Simulation summary

Formula  Space group  System  Method  Result
cubic Ga4As3N  P-43m, #215  -  DFT-r2SCAN  energy of the cheapest swap of two unlike atoms 2.47 eV
monoclinic Pt3Rh2Se10  C2/m, #12  -  r2SCAN+rVV10  shear modulus 35 GPa; Young's modulus 90 GPa
Ta3Ga2  P4/mbm  -  r2SCAN+rVV10  elongation of the equilibrium shape 1; flatness of the equilibrium shape 1.011; share of the equilibrium shape on its main form of face 57 %; mean surface energy of the equilibrium shape 2.80 J/m²; formation energy of a 5 nm particle -0.023 eV per atom; sphericity of the equilibrium shape 0.96
orthorhombic CuCdAlS3  C2221, #20  elements: metals  DFT-HSE06  energy of the cheapest swap of two unlike atoms 0.23 eV